Computed values

Formula  Symmetry  Case  Functional  Remark  Result
zinc metagermanate ilmenite  -  shear strain of +1.5% between the [0001] and [1-100] directions  HSE06  -  ⟨dNN⟩ 1.894 Å; minimum distance from O to its nearest neighbors 1.866 Å; maximum distance from O to its first-shell neighbors 2.010 Å
sodium sulfite (Na2SO3)  P2_1/c  using the Ag2SO3 cell parameters  r2SCAN  -  ⟨dNN⟩ 1.772 Å; mean bond length between the Na site and its 4 nearest neighbours 2.337 Å
Ba2BiTaO6  R-3  shear strain of +2.4% between the [1-100] and [0001] directions  HSE06  -  ⟨dNN⟩ 2.168 Å; minimum distance from Ba to its nearest neighbors 2.697 Å; maximum distance from Ba to its first-shell neighbors 2.805 Å
YTeF  P63/mmc  +3.6% uniaxial strain along [11-20], other dimensions held  HSE06  -  ⟨dNN⟩ 2.700 Å; minimum distance from Y to its nearest neighbors 2.362 Å; maximum distance from Y to its first-shell neighbors 3.042 Å
cubic barium titanate  -  shear strain of +3% between the [001] and [110] directions  PBEsol  -  ⟨dNN⟩ 2.145 Å; minimum distance from Ba to its nearest neighbors 2.779 Å; maximum distance from Ba to its first-shell neighbors 2.838 Å
LaB4C4  P-6m2  +2.4% (0001) biaxial strain, out-of-plane dimension fixed  r2SCAN  -  ⟨dNN⟩ 1.721 Å; minimum distance from C to its nearest neighbors 1.568 Å; maximum distance from C to its first-shell neighbors 1.605 Å
LaHfSbO6  P312  +1% (11-20) biaxial strain, out-of-plane dimension fixed  r2SCAN  -  ⟨dNN⟩ 2.063 Å; minimum distance from Sb to its nearest neighbors 1.998 Å; maximum distance from Sb to its first-shell neighbors 2.002 Å
WFeRu6  P4/mmm  shear strain of +3.38% between the [001] and [110] directions  PBEsol  not the ground state  ⟨dNN⟩ 2.597 Å; minimum distance from Ru to its nearest neighbors 2.573 Å; maximum distance from Ru to its first-shell neighbors 2.755 Å
Ga7P6Sb  Cm  on the lattice of In7P6Sb  r2SCAN  -  ⟨dNN⟩ 2.551 Å; mean bond length between the Ga site and its 4 nearest neighbours 2.597 Å
Ta2MoS5Se  Cm  shear strain of +4.5% between the [100] and [010] directions  r2SCAN+D3(BJ)  -  ⟨dNN⟩ 2.437 Å; minimum distance from Ta to its nearest neighbors 2.426 Å; maximum distance from Ta to its first-shell neighbors 2.605 Å
GaB2As3  P6_3mc  +1% (0001) biaxial strain, out-of-plane dimension fixed  r2SCAN  -  ⟨dNN⟩ 2.147 Å; minimum distance from As to its nearest neighbors 2.083 Å; maximum distance from As to its first-shell neighbors 2.438 Å
WIrO4  Cmmm  +1% biaxial strain in the (100) plane, other dimensions held  r2SCAN  -  ⟨dNN⟩ 1.980 Å; minimum distance from W to its nearest neighbors 1.927 Å; maximum distance from W to its first-shell neighbors 2.027 Å
sodium thioarsenate (Na3AsS4)  Pmn2_1  using the Ag3AsS4 cell parameters  r2SCAN  -  ⟨dNN⟩ 2.386 Å; mean bond length between the Na site and its 4 nearest neighbours 2.800 Å
MnFeNi6  P4/mmm  shear strain of +2.4% between the [110] and [001] directions  PBEsol  -  ⟨dNN⟩ 2.445 Å; minimum distance from Ni to its nearest neighbors 2.430 Å; maximum distance from Ni to its first-shell neighbors 2.526 Å
pyrite-type lead dioxide  Pa-3  +1% (001) biaxial strain, out-of-plane dimension fixed  r2SCAN  -  ⟨dNN⟩ 2.202 Å; minimum distance from Pb to its nearest neighbors 2.202 Å; maximum distance from Pb to its first-shell neighbors 2.216 Å
Y2Zn2Cd  P4/mbm  using the Y2Zn2In cell parameters  r2SCAN  -  ⟨dNN⟩ 2.786 Å; mean bond length between the Cd site and its 4 nearest neighbours 2.859 Å
Zn2Hg2SSe3  P3m1  +2.4% (0001) biaxial strain, out-of-plane dimension fixed  HSE06  -  ⟨dNN⟩ 2.513 Å; minimum distance from S to its nearest neighbors 2.366 Å; maximum distance from S to its first-shell neighbors 2.604 Å
Ca2W2N5  C2/m  using the Sr2W2N5 cell parameters  PBEsol  -  ⟨dNN⟩ 2.006 Å; mean bond length between the Ca site and its 5 nearest neighbours 2.626 Å
FeNi4Zn2Sn  P4/mmm  using the FeIr4Zn2Sn cell parameters  PBEsol  -  ⟨dNN⟩ 2.604 Å; mean bond length between the Ni site and its 14 nearest neighbours 2.818 Å
SnCdSSe  Pm  using the SnGeSSe cell parameters  rev-vdW-DF2  -  ⟨dNN⟩ 2.675 Å; mean bond length between the Cd site and its 3 nearest neighbours 2.678 Å
ErNiSb  F-43m  on the lattice of ErNiBi  PBEsol  -  ⟨dNN⟩ 2.766 Å; mean bond length between the Sb site and its 4 nearest neighbours 2.766 Å
RhNiCu3Al5  P4mm  +2% (100) biaxial strain, out-of-plane dimension fixed  r2SCAN  -  ⟨dNN⟩ 2.569 Å; minimum distance from Al to its nearest neighbors 2.508 Å; maximum distance from Al to its first-shell neighbors 3.031 Å
KBe2BO3F2  R-3c  +2.25% shear strain between [11-20] and [0001]  r2SCAN  -  ⟨dNN⟩ 1.588 Å; minimum distance from B to its nearest neighbors 1.370 Å; maximum distance from B to its first-shell neighbors 1.372 Å
Co3Si  P63/mmc  +3% uniaxial strain along [0001], other dimensions held  r2SCAN  -  ⟨dNN⟩ 2.441 Å; minimum distance from Si to its nearest neighbors 2.446 Å; maximum distance from Si to its first-shell neighbors 2.461 Å
MnRuBr6  C2/m  -2.4% (010) biaxial strain, out-of-plane dimension fixed  r2SCAN+rVV10  -  ⟨dNN⟩ 2.487 Å; minimum distance from Br to its nearest neighbors 2.436 Å; maximum distance from Br to its first-shell neighbors 2.697 Å
TiCo5  F-43m  +2.25% (001) biaxial strain, out-of-plane dimension fixed  PBEsol  doubtful  ⟨dNN⟩ 2.436 Å; minimum distance from Co to its nearest neighbors 2.305 Å; maximum distance from Co to its first-shell neighbors 2.848 Å
CrHgO2  R-3m  udud magnetic order  PBEsol  -  ⟨dNN⟩ 2.116 Å
TiRuIr2Si5  P3m1  using the TiRuNi2Si5 cell parameters  r2SCAN  -  ⟨dNN⟩ 2.373 Å; mean bond length between the Ir site and its 8 nearest neighbours 2.405 Å
Pb4HgO5  I4/m  -  PBEsol  doubtful  ⟨dNN⟩ 2.320 Å
ZnTeSe2  C2/m  -  rev-vdW-DF2  doubtful  ⟨dNN⟩ 2.547 Å; mean bond length between the Zn site and its 2 nearest neighbours 2.449 Å
MnFe5Ga4  P4/mmm  +2.25% shear strain between [100] and [001]  PBEsol  -  ⟨dNN⟩ 2.443 Å; minimum distance from Fe to its nearest neighbors 2.395 Å
MnPdN2  I-42d  -  r2SCAN  doubtful: the cell's symmetry or starting geometry may have kept it from a lower structure  ⟨dNN⟩ 1.861 Å; minimum distance from N to its nearest neighbors 1.773 Å; maximum distance from N to its first-shell neighbors 1.773 Å